V_O near the SiO2/relaxed Si0.25Ge0.75(001) interface, 0.3 Å deep in amorphous SiO2 from interface 1, site coordinated to 2 Si, EF = 0 measured from the Si0.25Ge0.75 VBM, molecular O2 reference
functional: DFT (r2SCAN)
remark: one site in one model; not checked against measurements
E_f (q = 0): 4.73 eV

heavily doped BAs (F-43m) with 1.56% substitution of B by Si ([Si] = 5.7×10²⁰ cm⁻³), neutral dopants in a periodic supercell, undoped r2SCAN lattice parameters, without SOC
functional: DFT (r2SCAN)
remark: not checked against measurements
electron Fermi energy (EF − Ec) from the unperturbed host band structure at the same carrier concentration: 0.199 eV
D(EF) for rigid bands of the pure host at matched electron density: 4.6e+21 per eV per cm³